LDA (SIESTA, unrelaxed, basis: double-ζ polarised, transmission mesh ang: 130) predicts that a Σ27(115) grain boundary in Cu with S for its roomy atom has a specific resistance of 0.4689 fΩ m². PET-MAD (a learned potential) gives O* on the Rh(111)-supported Li monolayer with +1% applied strain a O adsorption energy at 1/4 ML of -5.14 eV, a O adsorption energy from 1/4 to 1/2 ML of -3.00 eV, a O adsorption energy from 1/2 to 1 ML of -2.97 eV and a upright O vibration at 1/4 ML of 235 cm⁻¹. r²SCAN (VASP, relaxed) predicts that substitutional Se on Ge site 3 (1 Ti and 4 Ge neighbors) in layer 2 of the a-Ti₀.₅₀Ge₀.₅₀/Ge interface (sample 1) has a segregation energy from the bulk of -1.65 eV, a shift of the electron barrier of -0.289 eV and a volume added by the dopant of -5.56 Å³. OrbMol (a learned potential, on PBE0 structures) gives CF2 inserting at F2Si in an F-capped Si2O2 ring a barrier of 0.160 eV and a reaction energy of -1.747 eV. r²SCAN (VASP, four layers) predicts that O on Zr(0001) has a O adsorption energy at 1/4 ML of -6.30 eV, a O adsorption energy from 1/4 to 1/2 ML of -6.13 eV, a O adsorption energy from 1/2 to 1 ML of -5.44 eV and a change in work function at 1/4 ML of -0.23 eV. HSE06 + spin-orbit coupling predicts that an amorphous Ti₀.₆₂Si₀.₃₈ contact on Si (sample 1) with As in place of the Si atom at site 9 in the film (adjacent to 7 Ti and 1 Si) has a segregation energy from the bulk of -1.11 eV and a shift of the electron barrier of -0.0784 eV. MP2 (Psi4) predicts that the Ga(PH₂) + H₃Si–GeH₃ insertion reaction has an insertion barrier of 76.95 kJ/mol, a reaction energy of -88.82 kJ/mol and a singlet-triplet gap of the attacker of 198.27 kJ/mol. PET-MAD (a learned potential) predicts that Be hopping along Si⁰-Si²⁺-O at a Si(001)/SiO2 interface, model A (entry 15: Si-Si 2.34 Å, Si-O-Si 138°) has an energy change in the hop of 1.30 eV and a migration barrier of 1.35 eV. PET-MAD (a learned potential) predicts that a (101̄2) grain boundary in Ru with C at interstitial site 3 and a vacancy at the compressed site has a segregation energy per defect of -0.849 eV, a boundary energy of 1.26 J/m² and an excess volume of 0.782 Å. PET-MAD (a learned potential) predicts that aluminum diffusion via Si⁰-Si³⁺-O in Si(110)/SiO₂ interface model E (entry 2, d(Si-Si) = 2.30 Å, ∠Si-O-Si = 121°) with a net charge of +1 has an energy change in the hop of 1.48 eV and a migration barrier of 1.65 eV. r2SCAN predicts that substitutional S on Si site 1 of plane 1, with 4 Si nearest neighbors, in sample 2 of an amorphous Ti₀.₃₃Si₀.₆₇ contact to Si has a volume added by the dopant of 5.58 Å³, an energy left once the dopant is taken out of 0.00071 eV and a volume change left once the dopant is taken out, in size of 0.23 Å³. HSE06 (our DFT code) predicts that O on Hf(0001) has a O adsorption energy at 1/4 ML of -6.38 eV, a O adsorption energy from 1/4 to 1/2 ML of -6.19 eV, a O adsorption energy from 1/2 to 1 ML of -5.43 eV and a change in work function at 1/4 ML of -0.29 eV. a tunnelling model on r²SCAN (VASP, relaxed) predicts that wide model 3 of the a-Ti₀.₅₀(Si,Ge)0.50/Si₀.₅Ge₀.₅ interface with S_Ge in plane 5 (site 8, first shell of 1 Ge and 3 Si) has a log10 of the contact resistivity in Ω cm² of -9.36. PET-MAD (a learned potential) gives a Σ3 (111) twin boundary in molybdenum with oxygen replacing the host atom at the crowded site a segregation energy per defect of -2.17 eV, a boundary energy of -0.222 J/m² and an excess volume of 0.526 Å. r²SCAN (VASP) predicts that chemisorbed oxygen on Fe(110) with -3.5% lattice strain has a O adsorption energy at 1/4 ML of -3.60 eV, a O adsorption energy from 1/4 to 1/2 ML of -2.03 eV, a O adsorption energy from 1/2 to 1 ML of -1.18 eV and a upright O vibration at 1/4 ML of 489 cm⁻¹. r²SCAN (CP2K, on a learned potential's structure) gives the O→O hop of C across Si⁴⁺ at the (001) Si/SiO₂ interface (model A, site 19, θ(Si–O–Si) = 144°, 155°) a formation energy relative to the atom in crystalline Si of 4.04 eV and an energy change in the hop of 0.209 eV. a tunnelling model on r²SCAN (VASP, relaxed) predicts that substitutional In on Si site 1 of plane 3, with 4 Si nearest neighbors, in sample 4 of an amorphous Ti₀.₃₃Si₀.₆₇ contact to Si has a log10 of the contact resistivity in Ω cm² of -9.34. PET-MAD (a learned potential) predicts that chemisorbed oxygen on Ru(0001) with +4% lattice strain has a O adsorption energy at 1/4 ML of -3.96 eV, a O adsorption energy from 1/4 to 1/2 ML of -3.52 eV, a O adsorption energy from 1/2 to 1 ML of -2.73 eV and a upright O vibration at 1/4 ML of 484 cm⁻¹. a tunnelling model on HSE06 + spin-orbit coupling gives As_Ge in the amorphous layer of the a-Ti₀.₅₀(Si,Ge)0.50/Si₀.₅Ge₀.₅ contact (sample 9, site 8, neighbors: 6 Ti + 1 Ge) a log10 of the contact resistivity in Ω cm² of -8.90. OrbMol (a learned potential, on PBE0 structures) gives the B(NH₂) + H₃Si–SiH₃ insertion reaction an insertion barrier of 31.08 kJ/mol, a reaction energy of -253.01 kJ/mol and a singlet-triplet gap of the attacker of 214.69 kJ/mol. PET-MAD (a learned potential, unrelaxed) gives Se for Si in plane 1 (site 1, with 4 Si as neighbours) at a contact of amorphous Ti0.50Si0.50 on Si, sample 12 a segregation energy from the bulk of -1.05 eV. r2SCAN gives substitutional Sb on Si site 2 of plane 4, with 4 Si nearest neighbors, in sample 1 of an amorphous Pt₀.₅₀Si₀.₅₀ contact to Si a volume added by the dopant of 7.86 Å³, an energy left once the dopant is taken out of -9e-05 eV and a volume change left once the dopant is taken out, in size of 0.46 Å³. r²SCAN (CP2K, relaxed, test path: True) gives Ge hopping along O-Si⁴⁺-O at a Si(001)/SiO2 interface, model A (around 18: Si-O-Si 144° and 154°) a formation energy relative to the atom in crystalline Si of 2.79 eV and a migration barrier of 1.38 eV. PET-MAD (a learned potential) gives a Σ5(310) grain boundary in Mo with C in hole 1 and C in hole 2 and O for its tight atom a segregation energy per defect of -1.32 eV, a boundary energy of -2.39 J/m² and an excess volume of 1.47 Å. kinetic Monte Carlo on r²SCAN (our DFT code) predicts that oxygen adsorbed on Pd(111) after dosing 1000 L O₂ at 350 K has an oxygen coverage of 0.25 ML. PET-MAD (a learned potential) gives chemisorbed oxygen on Ru/Os(0001) capped with one monolayer of Os (+1% strain) a O adsorption energy at 1/4 ML of -3.71 eV, a O adsorption energy from 1/4 to 1/2 ML of -3.26 eV, a O adsorption energy from 1/2 to 1 ML of -2.65 eV and a upright O vibration at 1/4 ML of 517 cm⁻¹. BEEF-vdW (Quantum ESPRESSO, free layers: 2, k points: 12, layers: 4) predicts that chemisorbed oxygen on Ir(111) with +3% lattice strain has a O adsorption energy at 1/4 ML of -1.78 eV, a O adsorption energy from 1/4 to 1/2 ML of -1.37 eV, a O adsorption energy from 1/2 to 1 ML of -0.753 eV, a change in work function at 1/4 ML of 0.10 eV and a upright O vibration at 1/4 ML of 412 cm⁻¹. PET-MAD (a learned potential, unrelaxed) predicts that Sb for Si in the film (site 1, with 1 Ti and 4 Si as neighbours) at a contact of amorphous Ti0.50Si0.50 on Si, sample 21 has a segregation energy from the bulk of -0.151 eV. PET-MAD (a learned potential) predicts that a Ru (101̄1) grain boundary with S at interstitial sites 1 and 2 in a 2-fold supercell has a segregation energy per defect of -0.165 eV, a boundary energy of 0.198 J/m² and an excess volume of 1.15 Å. r²SCAN (VASP, relaxed) gives substitutional B on Si site 1 of plane 4, with 4 Si nearest neighbors, in sample 23 of an amorphous Ti₀.₅₀Si₀.₅₀ contact to Si a segregation energy from the bulk of -0.415 eV, a shift of the electron barrier of 0.624 eV and a volume added by the dopant of -11.2 Å³. PET-MAD (a learned potential) gives a Σ13(320) GB in Mo with S_i (site 1) + S_i (site 2) a segregation energy per defect of -2.52 eV and an excess volume of 0.691 Å. PET-MAD (a learned potential) gives N hopping along Si¹⁺-B(for O)-Si³⁺ at a Si(001)/SiO2 interface, model B (across 31: Si-O-Si 167°) at +7.0% strain an energy change in the hop of -0.806 eV and a migration barrier of 2.57 eV.